- Pt5Ni (P4/mmm): r²SCAN (remark: doubtful) net spin moment 0.51 μ_B/atom
- Ba2AlNbO6 (barium aluminum niobate) (Fm-3m), +3% uniaxial strain along [111], other dimensions held: HSE06+BSE E_b^exc of the direct-exciton ground state 0.767 eV, n at 589 nm including e–h interaction 2.268